Computed values

1. In₄SbAsP₂ (P4̄2m, tetragonal): HSE06 (remark: doubtful: it includes the strain energy of another functional's geometry) ΔE_mix vs. P4̄3m In₄AsP₃ and P4̄3m In₄Sb₃As 31.27 meV per atom